Calculated properties

tetragonal MgCdPbZnSe$_4$ (I-4, No. 82) was studied in PET-OMAD-S+D3(BJ) (machine-learned potential), where its formation energy equals -0.6 eV/atom.